an N vacancy near the interface, SiO2 on Si3N4 (3.1 Å into the amorphous Si3N4 from interface 1, at a site bonded to 3 Si) was studied in TASK (remark: one site in one model; not converged with the cell's size; the same calculation in HSE06 missed its lab check), where its (-1/-3) charge transition level above the VBM of amorphous Si3N4 equals 3.09 eV.